Calculated properties

Calculations on LiWF4 (Cmmm) with r2SCAN+U yield a V/N of 12.1 A^3/atom. Calculations on Al4LaLi8 (#139) with DFT (PBE) yield a magnetic moment of 0.00 μ_B/atom.